Calculated properties

Within vdW-DF2, orthorhombic LiNa3K2Cs2Te4 in No. 42 is found to have an energy relative to the composition-weighted average of CsKNa2Te2 and CsKLi2Te2 in their P4mm forms of 7.566 meV/atom.